{"formula": "MgPb", "sg": "No. 51", "case": "under biaxial strain of +3% in the (001) plane", "xc": "MACE-MPA-0 (machine-learned potential)", "remark": "doubtful", "energy relative to the unstrained structure [meV atom⁻¹]": 4.260, "average in-plane stress (tensile positive) [GPa]": 0.854}
{"formula": "Cr2F8InLi", "sg": "No. 97", "case": "under biaxial strain of -2.4% in the (001) plane", "xc": "CHGNet 0.3.0 (machine-learned potential)", "energy relative to the unstrained structure [meV atom⁻¹]": 5.509, "average in-plane stress (tensile positive) [GPa]": -2.936}
{"formula": "ordered Ga0.5Al1.5O3", "sg": "No. 148", "case": "under biaxial strain of +2% in the (0001) plane", "xc": "DFT (PBEsol)", "energy relative to the unstrained structure [meV atom⁻¹]": 11.04, "average in-plane stress (tensile positive) [GPa]": 9.441}
{"formula": "TiSe2O6", "sg": "P21/c", "case": "-0.8% biaxial strain in the (001) plane", "xc": "MACE-MPA-0 (machine-learned potential)", "energy relative to the unstrained structure [meV atom⁻¹]": 0.441, "average in-plane stress (tensile positive) [GPa]": -0.580}